{"compound": "Hg4InBr", "space_group": "P-1", "method": "r2SCAN", "electronic density of states N(E_F) with SO coupling [per eV per atom]": 0.13}
{"compound": "V3PtN", "space_group": "Pm-3m", "method": "r2SCAN", "electronic density of states N(E_F) with SO coupling [per eV per atom]": 0.40, "cohesive energy with SOC [eV atom⁻¹]": 5.69}
{"compound": "Ba2RhAuGa", "space_group": "P4/nmm", "method": "r2SCAN", "electronic density of states N(E_F) with SO coupling [per eV per atom]": 0.47}
{"compound": "Sc8PTe3S3", "space_group": "R-3m", "method": "r2SCAN", "electronic density of states N(E_F) with SO coupling [per eV per atom]": 0.37}
{"compound": "Ta5W3", "space_group": "Cmmm", "method": "r2SCAN", "electronic density of states N(E_F) with SO coupling [per eV per atom]": 0.93, "cohesive energy with SOC [eV atom⁻¹]": 7.61}
{"compound": "HfNbCAs", "space_group": "P6_3mc", "method": "r2SCAN", "electronic density of states N(E_F) with SO coupling [per eV per atom]": 0.15}
{"compound": "HfZr2Pt2", "space_group": "P4/mbm", "method": "r2SCAN", "electronic density of states N(E_F) with SO coupling [per eV per atom]": 0.99, "cohesive energy with SOC [eV atom⁻¹]": 6.42}
{"compound": "BiMnCr2O8", "space_group": "Cmmm", "method": "r2SCAN+U", "electronic density of states N(E_F) with SO coupling [per eV per atom]": 0.18}
{"compound": "Mo12PtSi3", "space_group": "Pmmm", "method": "r2SCAN", "electronic density of states N(E_F) with SO coupling [per eV per atom]": 0.45}
{"compound": "Y2IrPtAl4", "space_group": "Amm2", "method": "r2SCAN", "electronic density of states N(E_F) with SO coupling [per eV per atom]": 0.52, "cohesive energy with SOC [eV atom⁻¹]": 5.26}
{"compound": "WNi9In2", "space_group": "P4/mmm", "method": "r2SCAN", "electronic density of states N(E_F) with SO coupling [per eV per atom]": 0.25}
{"compound": "Sr6PdBi2", "space_group": "P-62m", "method": "r2SCAN+rVV10", "electronic density of states N(E_F) with SO coupling [per eV per atom]": 0.37}
{"compound": "IrPdZnIn", "space_group": "F-43m", "method": "r2SCAN", "electronic density of states N(E_F) with SO coupling [per eV per atom]": 0.43}
{"compound": "Y6Sb5Te", "space_group": "C2/m", "method": "r2SCAN+rVV10", "electronic density of states N(E_F) with SO coupling [per eV per atom]": 0.19}
{"compound": "PdAu6Sn", "space_group": "Amm2", "method": "r2SCAN", "electronic density of states N(E_F) with SO coupling [per eV per atom]": 0.36}
{"compound": "Ba4Pd2Bi5", "space_group": "P2/m", "method": "r2SCAN+rVV10", "electronic density of states N(E_F) with SO coupling [per eV per atom]": 0.43}
{"compound": "BaAu2SnBi", "space_group": "P2_1/m", "method": "r2SCAN+rVV10", "electronic density of states N(E_F) with SO coupling [per eV per atom]": 0.38}
{"compound": "CaPt2In7", "space_group": "I4/mmm", "method": "r2SCAN", "electronic density of states N(E_F) with SO coupling [per eV per atom]": 0.30}
{"compound": "AmAgZnP2", "space_group": "P3m1", "method": "r2SCAN", "electronic density of states N(E_F) with SO coupling [per eV per atom]": 0.55}
{"compound": "Tl3Ce3GeS8", "space_group": "R-3m", "method": "r2SCAN+rVV10", "electronic density of states N(E_F) with SO coupling [per eV per atom]": 0.92}
{"compound": "In5SnBi", "space_group": "P4/mmm", "method": "r2SCAN", "electronic density of states N(E_F) with SO coupling [per eV per atom]": 0.45}
{"compound": "YHfRh", "space_group": "C2/m", "method": "r2SCAN", "electronic density of states N(E_F) with SO coupling [per eV per atom]": 0.64, "cohesive energy with SOC [eV atom⁻¹]": 5.75}
{"compound": "Sc3Au4Zn2Ga2", "space_group": "P-3m1", "method": "r2SCAN", "electronic density of states N(E_F) with SO coupling [per eV per atom]": 0.40}
{"compound": "Sr8RhPdAu2", "space_group": "P2/m", "method": "r2SCAN", "electronic density of states N(E_F) with SO coupling [per eV per atom]": 0.65}